Simulation summary

Q: What does r²SCAN give for MgSO4 (Cmcm)?
A: The magnetization M is 0.00 μB/atom.